Simulation summary

| crystal | system | method | remark | additional s electron count in the atom's sphere compared with its defect-free value |
|---|---|---|---|---|
| amorphous 4:1:1 indium-gallium-zinc oxide | In atom (with a share of the trapped electrons; neighbours O at 2.14, 2.18, 2.19, 2.19 and 2.38 Å; nearest metal In at 2.79 Å; 2.05 Å from the defect) at an O vacancy (charge 0; the missing O was bonded to 4 In; nearest metals In at 2.0 Å, In at 2.1 Å, In at 2.5 Å, In at 2.7 Å and Ga at 3.4 Å) | r2SCAN | a learned potential made the glass | 0.07 |
| amorphous indium-gallium oxide (1:2 In:Ga) | Ga atom (with a share of the trapped electrons; neighbours O at 1.89, 1.91 and 2.04 Å; nearest metal In at 2.59 Å; 2.1 Å from the defect) at an O vacancy (charge 0; the missing O was bonded to 3 In and 1 Ga; nearest metals In at 1.7 Å, Ga at 2.1 Å, In at 2.3 Å, In at 2.4 Å and Ga at 3.0 Å) | r2SCAN | a learned potential made the glass | 0.15 |
| amorphous In-Ga-Zn oxide (In:Ga:Zn = 1:4:1) | Ga atom (with a share of the trapped electrons; neighbours O at 1.96, 2.04, 2.07 and 2.17 Å; nearest metal Ga at 2.87 Å; 1.81 Å from the defect) at an O vacancy holding one H (charge -1; as H on metal; the missing O was bonded to 1 In and 2 Ga; nearest metals In at 1.8 Å, Ga at 1.8 Å, Ga at 2.4 Å, Ga at 3.2 Å and Ga at 3.3 Å) | r2SCAN | a learned potential made the glass; metals trap two of the electrons, and in HSE06 such forms are almost never as stable as charge +1 | 0.12 |
| amorphous In-Ga-Zn oxide (In:Ga:Zn = 3:1:2) | In atom (with a share of the trapped electrons; neighbours O at 2.15, 2.17, 2.23 and 2.23 Å; nearest metal In at 2.78 Å; 4.21 Å from the defect) at interstitial H (charge -1; as a hydroxyl; nearest metals Ga at 2.3 Å, Zn at 2.5 Å, In at 2.6 Å, In at 2.8 Å and Zn at 2.8 Å) | r2SCAN | a learned potential made the glass; it may ionize in a larger cell; metals trap two of the electrons, and in HSE06 such forms are almost never as stable as charge +1 | 0.14 |
| amorphous InGaZnO4 | In atom (with a share of the trapped electrons; neighbours O at 2.16, 2.17, 2.22, 2.26 and 2.30 Å; nearest metal In at 3.03 Å; 1.9 Å from the defect) at an O vacancy with one H 2.4 Å away (charge -1; as H on metal; the missing O was bonded to 3 In and 1 Ga; the metals nearest to the vacant site are Ga at 1.4 Å, In at 1.9 Å, In at 2.1 Å, In at 2.5 Å and Ga at 3.4 Å) | r2SCAN | a learned potential made the glass; it may ionize in a larger cell; metals trap two of the electrons, and in HSE06 such forms are almost never as stable as charge +1 | 0.07 |
| amorphous In-Ga oxide (In:Ga = 1:1) | In atom (with a share of the trapped electrons; neighbours O at 2.15, 2.18, 2.23 and 2.27 Å; nearest metal In at 2.77 Å; 3.96 Å from the defect) at interstitial H (charge -1; as a hydroxyl; nearest metals Ga at 2.4 Å, In at 2.5 Å, In at 2.6 Å, Ga at 2.6 Å and Ga at 2.8 Å) | r2SCAN | a learned potential made the glass; it may ionize in a larger cell; metals trap two of the electrons, and in HSE06 such forms are almost never as stable as charge +1; includes a lasting rearrangement of the glass | 0.16 |
| amorphous 10:1:1 indium-gallium-zinc oxide | In atom (with a share of the trapped electrons; neighbours O at 2.14, 2.24, 2.24, 2.32 and 2.35 Å; nearest metal In at 2.93 Å; 2.67 Å from the defect) at interstitial H (charge -1; as a hydroxyl; nearest metals In at 2.5 Å, In at 2.7 Å, In at 2.8 Å, Ga at 2.8 Å and Ga at 2.9 Å) | r2SCAN | a learned potential made the glass; it may ionize in a larger cell; metals trap two of the electrons, and in HSE06 such forms are almost never as stable as charge +1 | 0.11 |
| amorphous In-Ga-Zn oxide (In:Ga:Zn = 2:3:1) | Ga atom (with a share of the trapped electrons; neighbours O at 1.85, 1.85 and 1.94 Å; nearest metal In at 2.70 Å; 1.68 Å from the defect) at an O vacancy with one H 2.5 Å away (charge -1; as H on metal; the missing O was bonded to 2 In, 1 Ga and 1 Zn; the metals nearest to the vacant site are In at 1.6 Å, Ga at 1.7 Å, Zn at 2.3 Å, In at 2.6 Å and In at 3.5 Å) | r2SCAN | a learned potential made the glass; metals trap two of the electrons, and in HSE06 such forms are almost never as stable as charge +1 | 0.07 |